Simulation summary

compound, space group, system, method, remark, result
CoF2, P42/mnm, "-4.5% biaxial strain in the (001) plane, other dimensions held", DFT (PBEsol), doubtful, strain energy per atom 43.09 meV atom⁻¹
Sr3SeTe2, P-6m2, -, PET-OMat-S (machine-learned potential), -, atomic volume 36.0 Å^3/atom
LuScSi2O7, C2, -, WC, -, theoretical band gap 4.67 eV
HfSiO₄ (hafnium orthosilicate), "R3̄m, rhombohedral", -, optB86b-vdW, -, electron effective mass 0.85 mₑ